DFT results

Formula	Space group	Functional	Remark	Electron effective mass m* [m_0]
CoAuS2	R-3m	r2SCAN meta-GGA	doubtful	0.51
Ga3In2P4Sb	Cm	r2SCAN meta-GGA	-	0.08
Hg3PbTeSe3	Cm	r2SCAN meta-GGA	doubtful: two programs disagree under PBEsol	0.30
MgZrIrTl	F-43m	DFT-LDA	-	1.06
SnCaSeTe	Pmm2	r2SCAN meta-GGA	-	0.28
LaAgCdSb2	P3m1	SCAN+rVV10	doubtful: the gap is so narrow that the bands may be inverted	0.26
NbOCl2Br	C2/m	r2SCAN+D3(BJ)	-	1.20
AlSc2GaN4	Pmmm	HSE06 hybrid DFT	-	0.28
Au3CuI4	P-43m	r2SCAN meta-GGA	-	0.06
Zn4SSeTe2	Cm	r2SCAN+SOC	-	0.14
ScLuRb2S4	P-3m1	optB86b-vdW	-	0.75
ZnBeTe2	P3m1	GGA-PBEsol	-	0.34
Cd2Mg2Se3S	P1	r2SCAN meta-GGA	-	0.18
MgZn4O5	I4/m	DFT-LDA	-	0.22
Zn2Ba2Sb2O	P6_3/mmc	r2SCAN+D3(BJ)-ATM	-	0.27
Zn2PCl2	C2/m	MS0	doubtful: the cell isn't fully relaxed	0.41
Li4AuI2Cl	P2/m	r2SCAN+D3(BJ)-ATM+SOC	-	0.28
KGaSnSeS3	P1	mBJ	-	0.83
Zr2FeLiO6	R3	r2SCAN+rVV10	doubtful	4.08
Sr4P2BrI	R-3m	GGA-PBEsol	-	0.42
TaCu3S2Te2	Cmm2	DFT-LDA	-	0.94
GaNa4Br5	I4/m	rev-vdW-DF2	-	0.46
ordered Sn0.5Ge0.5Te2	P-42c	HISS	doubtful: it relaxed to a cell whose proportions differ from the given one's by over 8%	0.16
ScInO2	P63/mmc	HSE06 hybrid DFT	-	0.21